Calculated properties

Crystal, Symmetry, Case, Functional, Remark, Result
AsGa, No. 216, "Fe_Ga at the Ga core of the Lomer edge dislocation, Burgers vector 1/2⟨110⟩, line along ⟨110⟩, glide plane (001), core structure: 5/7 ring, one defect per 16.0 Å of line", DFT (r2SCAN), the crystal between the cell's cores is strongly sheared, "distance from Fe to its nearest atom (at the core, charge -1) 2.39 Å; Löwdin charge of Fe (at the core, charge -1) 0.96 e; Hirshfeld moment of Fe (at the core, charge -1) 3.34 μB; distance of its best site from the core's centre (charge -1) 9.1 Å; excess Voronoi volume of its best site in the clean core (charge -1) 1.5 %"
outward hopping of atomic O at the Cu(111) facet, -, "3 O adatoms per cell (5.9 nm⁻²), the most weakly bound one resurfacing from its preferred site at most 2.15 Å deep to its preferred surface site while the rest remain adsorbed", RPBE + harmonic transition-state theory on rescaled rev-vdW-DF2 geometries and vibrations, "not checked against measurements; a host atom moved far off its site; rough, as the saddle is mainly a motion of other atoms; the saddle leads to a state with another adatom moved", log10 of the rate constant in s⁻¹ (200 °C) 9.3; log10 of the rate constant in s⁻¹ (300 °C) 9.9; log10 of the rate constant in s⁻¹ (400 °C) 10.4
a-InZnO (In:Zn = 1:5), -, "Zn atom (bonded to 4 O; 3.74 Å from the defect) at an O vacancy (charge +2; the missing O was bonded to 1 In and 3 Zn; nearest metals Zn at 2.4 Å, Zn at 2.5 Å, Zn at 2.7 Å, Zn at 3.1 Å and In at 3.1 Å)", HSE06 on r2SCAN geometries, such values missed their lab check; a learned potential made the glass; includes a lasting rearrangement of the glass, quadrupole coupling C_Q of ⁶⁷Zn -18.7 MHz
amorphous InGaZnO₄ with a surface OH density of 6.9 nm⁻², -, "band of the symmetric C-H stretch of CH3 bonded to C (one mode per cell) at the reacting site after the step O-H* + ZnEt2 → O-ZnEt* + C2H6, in-plane cell area of 1.2 nm²", r2SCAN+rVV10, "such values missed their lab check in r2SCAN+rVV10; one small patch, and a learned potential made the glass; noisy force constants; the product may have lower forms", harmonic wavenumber 2988 cm-1; anharmonic wavenumber (Morse estimate) 2855 cm-1; harmonic wavenumber with D in place of H 2146 cm-1
a-InGaO (In:Ga = 3:1), -, "In atom (bonded to 5 O and 1 H; to 6 O without the defect; 2.01 Å from the defect) at an O vacancy holding one H (charge -1; as H on metal; the missing O was bonded to 4 In; nearest metals In at 2.0 Å, In at 2.3 Å, In at 2.3 Å, In at 2.3 Å and In at 3.6 Å)", DFT (r2SCAN), "such values missed their lab check, which had only other elements; a learned potential made the glass; it may ionize in a larger cell; metals trap two of the electrons, and in HSE06 such forms are almost never as stable as charge +1", quadrupole coupling C_Q of ¹¹⁵In -126 MHz; field-gradient asymmetry η 0.83
a-GaZnO (Ga:Zn = 1:1), -, "Zn atom (bonded to 5 O and 1 H; to 4 O without the defect; 1.80 Å from the defect) at interstitial H (charge -1; as H on metal; nearest metals Zn at 1.6 Å, Zn at 1.8 Å, Ga at 3.1 Å, Ga at 3.2 Å and Zn at 3.3 Å)", DFT (r2SCAN), such values missed their lab check; a learned potential made the glass; usually not the lowest form at this charge, quadrupole coupling C_Q of ⁶⁷Zn -18.5 MHz; field-gradient asymmetry η 0.63
amorphous In-Ga-Zn oxide (In:Ga:Zn = 1:1:4), -, "O atom (bonded to 1 In and 3 Zn; 2.78 Å from the defect) at an O vacancy (charge +2; the missing O was bonded to 1 In and 3 Zn; nearest metals Zn at 1.8 Å, Zn at 2.0 Å, Zn at 2.2 Å, In at 2.4 Å and Ga at 3.5 Å)", DFT (r2SCAN), "not checked against measurements; a learned potential made the glass; without the cell's charged background, about 0.2 eV higher per unit of positive charge; with the core hole its sign may differ", initial-state O 1s binding-energy shift (relative to its element's mean in the defect-free film) -0.18 eV; initial-state O 1s binding-energy shift (relative to the same atom without the defect) 0.10 eV
"(Sr, Ti) co-doped layered hexagonal AlN with 25% Sr and 25% Ti on the cation sites, layers held flat", -, "zero stress, one Al₂₄Sr₁₂Ti₁₂N₄₈ special quasirandom structure (SQS)", DFT (PBEsol), not checked against measurements, energy relative to the wurtzite phase 219.8 meV per formula unit
a shorted capacitor of wurtzite Al0.67Sc0.33N (0001) on Pt(111) and under Zr-ended ZrN(111), -, "8 cation planes thick, ordered alloy with zigzag chains of the rarer cation, fcc Pt and rock-salt ZrN strained to fit the film, abrupt single-domain model", PBEsol on r2SCAN+rVV10 geometries, not checked against measurements, energy difference between the polarities (polarized up minus down) 2.01 J/m²
diamond-cubic Ge, No. 227, "vanadium at an interstitial site, at the measured lattice, charge +1, spin 2, about Td symmetry, nucleus: Ge with 4 Ge at 2.45 to 2.51 Å and 1 V at 2.85 Å, 2.85 Å from the atom with the most spin, mean of 6 alike", DD-PBE0 on HSE06 geometries, a mean over unlike nuclei or directions; the isotropic part lacks core polarization, isotropic ⁷³Ge hyperfine coupling a 0.35 MHz; axial ⁷³Ge hyperfine coupling b (A∥ = a + 2b) -0.92 MHz
HfC, Fm-3m, "Ag migration by the vacancy mechanism, on Hf's site, paired with a vacancy of Hf", HSE06 on r2SCAN geometries, not checked against measurements; an upper bound; a lower path may be missing; a hybrid on so coarse a k-mesh is unreliable in a metal; activation energies built on it missed their lab check, migration barrier (in all three dimensions) 7.28 eV
AlNi₃, No. 221, "N at an interstitial site, p(N₂) = 1 bar, compound formation neglected", r2SCAN+rVV10 on rescaled r2SCAN geometries, "not checked against measurements; run without spin, though r2SCAN would give the crystal moments; beyond the dilute limit, so only a formal value", log10 of the solubility in N atoms per host atom (100 °C) -0.3